Computed values

We ran mBEEF on Ag2Au2BaCa (space group P-3m1, trigonal) and found that its density of states within about 0.2 eV of the Fermi energy is 0.358 states/eV per atom.